First-principles data

Within r2SCAN meta-GGA, tetragonal LaFeAsO (at 600 kelvin) is found to have a frequency below which heat is carried in 100 nm grains (50%) of 78 cm-1 and a frequency below which heat is carried in 100 nm grains (90%) of 356 cm-1.

In2S3 (P61, No. 169) (at 600 kelvin) was studied in r2SCAN+rVV10, where its frequency below which heat is carried in 100 nm grains (50%) equals 28 cm-1 and its frequency below which heat is carried in 100 nm grains (90%) equals 73 cm-1.

LaBO3 (Pnma, No. 62) (at 300 kelvin) was studied in r2SCAN meta-GGA, where its frequency below which heat is carried in 100 nm grains (50%) equals 78 cm-1 and its frequency below which heat is carried in 100 nm grains (90%) equals 227 cm-1.

KMnAs (P4/nmm, No. 129) (at 300 kelvin) was studied in r2SCAN+rVV10, where its frequency below which heat is carried in 100 nm grains (50%) equals 74 cm-1 and its frequency below which heat is carried in 100 nm grains (90%) equals 143 cm-1.

Within r2SCAN meta-GGA, Mg2MnCr3S8 (R-3m) (at 600 K) is found to have a frequency below which heat is carried in 100 nm grains (50%) of 71 cm-1 and a frequency below which heat is carried in 100 nm grains (90%) of 207 cm-1.

Within r2SCAN meta-GGA, Mg3Al2Si3O12 (Ia-3d) (at 600 K) is found to have a frequency below which heat is carried in 100 nm grains (50%) of 162 cm-1 and a frequency below which heat is carried in 100 nm grains (90%) of 575 cm-1.

Within r2SCAN+U, BiMnSbO6 (P-31c) (at 600 K) is found to have a frequency below which heat is carried in 100 nm grains (50%) of 89 cm-1 and a frequency below which heat is carried in 100 nm grains (90%) of 361 cm-1.

Within r2SCAN meta-GGA, BaCu(CO3)F2 (Pbcm, No. 57) (at 300 kelvin) is found to have a frequency below which heat is carried in 100 nm grains (50%) of 53 cm-1 and a frequency below which heat is carried in 100 nm grains (90%) of 248 cm-1.